First-principles data

We ran PET-OMat-S (machine-learned potential) on TiCr2RuC2 (P6_3/mmc, no. 194) and found that its bulk elastic modulus is 261 GPa.

When LaMnIn5 (P4/mmm, no. 123) is calculated with PET-OMat-S (machine-learned potential), the bulk elastic modulus is 52 GPa.